DFT results

With PBEsol on HSE06 geometries, we obtain for a P–C defect pair (P_Si–C_Si) in quartz (silica) [P3_221] (charge 0, spin 1/2, about C1 symmetry, nucleus: O with 2 Si at 1.60 Å, 2.89 Å from the atom with the most spin) (remark: this charge is never the stable one) an a_iso(¹⁷O) of -24.0 MHz, a ¹⁷O anisotropic HFCC A_aniso (A∥ = A_iso + 2A_aniso) of -2.77 MHz, a ¹⁷O NQCC of -5.25 MHz and a Voronoi atomic spin population ρ of 0.030 electrons.